First-principles data

DFT (r2SCAN) gives Sc₂Gd₂Si₂C [I4/mmm] a density of states at the Fermi level of 0.075 per eV per atom.
DFT (r2SCAN) predicts that CuRhZrMg [F4̄3m] has a density of states at the Fermi level of 0.70 per eV per atom.
DFT (r2SCAN) gives Pt₂ErSi [Pnma] a density of states at the Fermi level of 0.35 per eV per atom.
DFT (r2SCAN) gives AgSc₂La [P4mm] a density of states at the Fermi level of 0.72 per eV per atom.